DFT results

Formula & Symmetry & Functional & Formation energy per atom [eV atom⁻¹] \\
\hline
triclinic ordered Ga2Se0.5S0.5Te2 & P1 & MACE-MPA-0 (machine-learned potential) & -0.4 \\